Calculated properties

- a single Co adatom on two layers of pseudomorphic Pt on Ru(0001): RPBE (remark: the same calculation in r2SCAN+rVV10 missed its lab check on metal adatoms; the adatom is metastable, as it's lower once it enters or rearranges the surface; the added element's arrangement is assumed) adsorption energy referenced to the isolated gas-phase atom (negative if bound) -3.303 eV
- lone Fe ad-atom on Hf(0001): PBEsol (remark: the same calculation in r2SCAN+rVV10 missed its lab check on metal adatoms; the adatom is metastable, as it's lower once it enters or rearranges the surface; functionals disagree on its spin) adsorption energy referenced to the isolated gas-phase atom (negative if bound) -4.894 eV
- single Al adatom on bare W-terminated WC(0001): rev-vdW-DF2 (remark: the same calculation in r2SCAN+rVV10 missed its lab check on metal adatoms) adsorption energy referenced to the isolated gas-phase atom (negative if bound) -3.194 eV
- single Cl atom adsorbed on clean InP(110): HSE06+D3(BJ)//r2SCAN+rVV10 (remark: not checked against measurements) adsorption energy referenced to the isolated gas-phase atom (negative if bound) -2.460 eV